DFT results

When PbGeBr2I2 (space group R-3m, #166) is calculated with DFT-LDA, the average volume per atom is 31.9 Å³ per atom. When ordered In0.5Al0.5P0.5Sb0.5 (space group R3m, #160) is calculated with r2SCAN0, the calculated bandgap energy is 1.52 eV. When NaMgPO3 (space group Cmcm, #63) is calculated with DFT (PBEsol), the average volume per atom is 12.9 Å³ per atom. When Eu5Ru3Al2 (space group I2_13, #199) is calculated with PBE+U, the average volume per atom is 25.5 Å³ per atom.